DFT results

compound & space group & functional & result \\
\hline
Cu4La4O4SSe3 & P4mm & r²SCAN & Wulff shape elongation 1; flatness of the equilibrium crystal shape 1.28; weighted surface energy of the Wulff shape 0.64 J m-2; formation energy ΔEf for a 5 nm crystallite -2.134 eV/atom; sphericity of the equilibrium crystal shape 0.86 \\
EuCd2Sb2 & P-3m1 & r2SCAN+rVV10 & Wulff shape elongation 1; flatness of the equilibrium crystal shape 1.04; weighted surface energy of the Wulff shape 0.51 J m-2; formation energy ΔEf for a 5 nm crystallite -0.490 eV/atom; contribution of {0001} to the surface area of the equilibrium crystal shape (ECS) 15 % \\
La2ZnPtO6 & R-3 & r²SCAN & Wulff shape elongation 1; flatness of the equilibrium crystal shape 1.07; Wulff area ratio A_{hkl}/A_total for the dominant form 34 %; weighted surface energy of the Wulff shape 1.35 J m-2; formation energy ΔEf for a 5 nm crystallite -2.314 eV/atom; sphericity of the equilibrium crystal shape 0.95 \\
CF2Ho2 & P-3m1 & r²SCAN & Wulff shape elongation 1; flatness of the equilibrium crystal shape 2.81; Wulff area ratio A_{hkl}/A_total for the dominant form 56 %; weighted surface energy of the Wulff shape 0.64 J m-2; formation energy ΔEf for a 5 nm crystallite -2.638 eV/atom; sphericity of the equilibrium crystal shape 0.72 \\